When the Si vacancy on Si/W-terminated C11b WSi2(110) (ideal cut) is calculated with r2SCAN + transition-state theory with r2SCAN vibrations (remark: this method missed its lab check on pure metals' adatoms; this ideal face wouldn't be stable in equilibrium), the log10 of the defect's own diffusion coefficient in cm²/s at 300 °C (along [-110]) is -8.7.